crystal & space group & system & functional & result \\
\hline
rhombohedral CaFHO & R3m, No. 160 & +0.8% biaxial strain in the (0001) plane & vdW-DF3-opt2 & strain energy 0.606 meV per atom; half-trace of the in-plane stress tensor (compression negative) 0.998 GPa \\
wurtzite TeZn & - & +1.2% shear strain between [11-20] and [0001] & DFT (PBEsol) & strain energy 0.250 meV per atom; τ$_{shear}$ 0.232 GPa \\
cubic AlCo$_{2}$Ta & Fm-3m, No. 225 & -0.75% uniaxial strain along [110] & SevenNet-0 (machine-learned potential) & strain energy -0.307 meV per atom; applied uniaxial stress (σ > 0 for tension) 0.435 GPa \\
YAgSSe & Cmm2 & +2.25% uniaxial strain along [010], other dimensions held & DFT (r2SCAN) & strain energy 4.111 meV per atom; applied uniaxial stress (σ > 0 for tension) 2.452 GPa \\